Al₂Mg (space group P-3m1, no. 164), on the lattice of CdAl2 / r2SCAN / mean Fermi speed: 12.26 10⁵ m/s
Sn2Ge2SeTe3 (space group Pm), -2.25% uniaxial strain along [100], other dimensions held / rev-vdW-DF2 / energy relative to the unstrained structure: 1.783 meV atom⁻¹ / applied uniaxial stress (σ > 0 for tension): -0.858 GPa